DFT results

A Co atom occupying a Hf lattice site in baddeleyite-type HfO₂ (net spin 3 μB at charge +2 and 2 μB at charge +1, in a metastable form at charge +1) was studied in r2SCAN (remark: the same atoms are lower as another defect; the spin is unsure; one charge would lose its carrier to a band; such energies were too low in their lab check), where its vertical emission energy if radiative (electron capture at charge +2) equals 4.14 eV.